Calculated properties

r²SCAN predicts that the (010) facet of monoclinic Sr4Y4Mn2Fe3Zr3O24 (Cc, monoclinic) has a surface energy of 1.13 J/m².
r²SCAN gives NiFe2S3 (R-3c) a density of 4.92 g/cc, a formation energy ΔEcp relative to the most competing phases of 97 meV per atom, a cohesion energy of 4.24 eV/atom and a total DOS at the Fermi energy of 0.35 per eV per atom.
r2SCAN+U gives orthorhombic Ti2OsO6 (Pmn21, orthorhombic) an E(trial's own order) − E(lowest order found, collinear or not) of 0.0 meV per magnetic atom, an energy lowering due to spin noncollinearity with the structure frozen of 0.0 meV per magnetic atom, a noncollinear stabilization energy relative to the most stable collinear configuration of 0.0 meV per magnetic atom, an E(lowest coplanar or collinear) − E(noncoplanar) of 0.0 meV per magnetic atom, an energy gain of the most stable spin configuration, collinear or otherwise, over ferromagnetic alignment of 32 meV per magnetic atom and a net magnetization after relaxing the spin orientations of 0.00 T.
r2SCAN+U gives monoclinic Cu2ZnMnIn2O6 (Pm, monoclinic) a Young's modulus of 97 GPa.
r²SCAN gives trigonal K3LiMgTi4Te9 (P3m1, trigonal) a density of 4.65 g/cc, a formation energy ΔEcp relative to the most competing phases of 46 meV per atom and a cohesion energy of 3.51 eV/atom.
r²SCAN predicts that CsTi3Bi3 (Immm) (remark: the magnetic order is undecided) has a largest local moment of 1.25 μ_B, a saturation magnetisation μ_0M_s of 0.18 T, an abs(P(EF)) of 100 % and an energy of the lowest non-ferromagnetic order relative to the ferromagnetic state of 0.0 meV per magnetic atom.
r²SCAN gives Y2MgCo5Ni4 (Cm) a G of 42 GPa and a Young's modulus of 114 GPa.
r²SCAN gives monoclinic Li2Ti3VN6 (Pm, monoclinic) an incompressibility of 142 GPa.
PBEsol+U+V (U and V by linear response) gives triclinic Fe21Ti9O40 (P1, triclinic) (element: Fe) a largest atomic magnetic moment from PBEsol+U+V of 3.91 μ_B.
r²SCAN gives Cs3PrN2 (P-421m) a density of 2.62 g/cc, a formation energy ΔEcp relative to the most competing phases of 100 meV per atom and a total DOS at the Fermi energy of 0.54 per eV per atom.
r²SCAN gives rhombohedral Ho8Ir24B5 (R-3m, rhombohedral) a formation energy of -0.78 eV/atom.
r²SCAN gives the (110) facet of tetragonal Hg1201 (P4/mmm, tetragonal) a surface energy of 0.68 J/m².